Simulation summary

formula, symmetry, system, theory, remark, result
InSb-I, -, In-site Rh, r²SCAN+rVV10, -, Bader charge of the Rh atom (defect charge 0) -0.46 e
MgZn3Se4, P-43m, "Zn-site Rh, chemically ordered alloy", r²SCAN, -, Bader charge of the Rh atom (defect charge +2) 0.41 e; Bader charge of the Rh atom (defect charge +1) 0.43 e; Bader charge of the Rh atom (defect charge 0) 0.45 e; Bader charge of the Rh atom (defect charge -1) 0.22 e
Si2CN4, Aea2, C-site Rh, r²SCAN, this charge state isn't settled, Bader charge of the Rh atom (defect charge 0) 0.98 e; Bader charge of the Rh atom (defect charge -1) 0.93 e
cuprite Cu2O, -, Cu-site Rh, r²SCAN, this charge state isn't settled, Bader charge of the Rh atom (defect charge 0) 0.17 e